crystal	system	theory	remark	ΔBE(In 3d5/2) vs. the substrate peak [eV]	In 3d5/2 BE shift from the substrate line (initial-state part only) [eV]	final-state contribution to the In 3d5/2 core-level shift relative to the substrate peak [eV]
(111)-oriented bixbyite In₂O₃ with a bare surface	surface In atom (bonded to 5 O, and to S of the adsorbate; 1.2 Å below the adsorbate-free surface's top heavy atom) beside intact adsorbed EtSH, at a coverage of 0.56/nm²	r2SCAN ΔSCF on r2SCAN+rVV10 geometries	its lab check passed, but had no case like this; at best metastable, as a reacted form is lower	0.23	0.23	0.00